First-principles data

compound & case & functional & remark & ΔH(298 K) of reaction [eV] \\
\hline
reaction NiCp(NO)(g) + 3 SiH2I2(g) → NiSi2(s) + SiI2(g) + 2 C2H2(g) + CO(g) + NH3(g) + 4 HI(g) & - & CCSD(T) with measured sublimation enthalpies and rev-vdW-DF2's formation energy of the solid & - & 3.99 \\
reaction WH2Cp2(g) + 20 N2O(g) → W(s) + 10 CO2(g) + 6 H2(g) + 20 N2(g) & - & ωB97M(2) with measured sublimation enthalpies & the same calculation in ωB97M-V missed its lab check & -59.99 \\
reaction MoO2(acac)2(g) + 3 Si2H6(g) → Mo(s) + 2 CH2CCHCCH(g) + 6 SiO(g) + 12 H2(g) & acac: acetylacetonate & ωB97M(2) with measured sublimation enthalpies & the same calculation in ωB97M-V missed its lab check & 14.14 \\
reaction Ru(C2H5)Cp(CO)2(g) + 5/2 HCHO(g) → Ru(s) + 7/2 C2H2(g) + 9/2 CO(g) + 4 H2(g) & - & ωB97M(2) with measured sublimation enthalpies & the same calculation in ωB97M-V missed its lab check & 8.88 \\
reaction MoF5(g) + 17/8 Si2H6(g) → MoSi2(s) + 1/4 SiF4(g) + 2 SiF2(g) + 51/8 H2(g) & - & ωB97M(2) with measured sublimation enthalpies and rev-vdW-DF2's formation energy of the solid & the same calculation in ωB97M-V missed its lab check & -6.20 \\
the reaction Co(CH2CHCH2)(CO)3(g) + 2 SiH3CH3(g) → CoSi2(s) + 5/2 C2H4(g) + 3 CO(g) + 7/2 H2(g) & - & ωB97M-V with measured sublimation enthalpies and rev-vdW-DF2's formation energy of the solid & this method missed its lab check & 0.31 \\
reaction CoCp(CO)2(g) + 1/2 CH3CH2OH(g) → Co(s) + CpH(g) + 1/2 CH3CHO(g) + 2 CO(g) & - & ωB97M(2) with measured sublimation enthalpies & the same calculation in ωB97M-V missed its lab check & 3.34 \\
reaction 1/3 [CuCl]3(g) + 1/2 H2O(g) → Cu(s) + 1/4 O2(g) + HCl(g) & - & ωB97M-V with measured sublimation enthalpies & this method missed its lab check & 1.18 \\
the reaction Ni(EtCp)2(g) + Al(CH3)3(g) + 1/2 H2(g) → NiAl(s) + 2 cyclo[C(CHCH3)CHCHCHCH](g) + 3 CH4(g) & - & ωB97M(2) with measured sublimation enthalpies and rev-vdW-DF2's formation energy of the solid & the same calculation in ωB97M-V missed its lab check & -0.55 \\
reaction 5 TiCpCl3(g) + 24 SiH2Cl2(g) → Ti5Si3(s) + 5 CpH(g) + 21 SiHCl3(g) + 11 H2(g) & - & CCSD(T) with measured sublimation enthalpies and rev-vdW-DF2's formation energy of the solid & - & 3.31 \\
reaction RhCp(CO)2(g) + 25/2 O3(g) → Rh(s) + 5 CO2(g) + 2 CO(g) + 25/2 O2(g) + 5/2 H2O(g) & - & ωB97M(2) with measured sublimation enthalpies & the same calculation in ωB97M-V missed its lab check & -49.74 \\
the reaction ScCp2Cl(g) + 5/2 SiH2Cl2(g) → ScSi(s) + 3/2 SiCl4(g) + 2 CpH(g) + 3/2 H2(g) & - & CCSD(T) with measured sublimation enthalpies and rev-vdW-DF2's formation energy of the solid & - & 1.86 \\
reaction Ni(tmeda)Cl2(g) + 1/2 Si2H6(g) → Ni(s) + tmeda(g) + SiCl2(g) + 3/2 H2(g) & tmeda: tetramethylethylenediamine & ωB97M-V with measured sublimation enthalpies & this method missed its lab check & 0.91 \\
reaction Sc(Me-amd)Cp2(g) + 5/2 [AlI3]2(g) + 6 H2(g) → Al3Sc(s) + 2 AlCp(g) + CH3NCCH2(g) + HCN(g) + 15 HI(g) & Me-amd: N,N'-dimethylacetamidinate & ωB97M(2) with measured sublimation enthalpies and rev-vdW-DF2's formation energy of the solid & the same calculation in ωB97M-V missed its lab check & 23.92 \\
reaction 2 Ni(dmap)2(g) + 13 AlH(CH3)2(g) → Ni2Al3(s) + 4 Al(dmap)(CH3)2(g) + 6 Al(CH3)3(g) + 13/2 H2(g) & dmap: 1-dimethylamino-2-propoxide & CCSD(T) with measured sublimation enthalpies and rev-vdW-DF2's formation energy of the solid & - & -16.42 \\
the reaction TaH3Cp2(g) + 3 SiH2Cl2(g) → TaSi2(s) + SiCl2(g) + 5 C2H2(g) + 5/2 H2(g) + 4 HCl(g) & - & ωB97M-V with measured sublimation enthalpies and rev-vdW-DF2's formation energy of the solid & this method missed its lab check & 13.52 \\